Computed values

Crystal & Space group & Theory & V/N [A^3/atom] \\
\hline
kesterite Cu2ZnGeS4 & I-4 & r²SCAN & 18.5 \\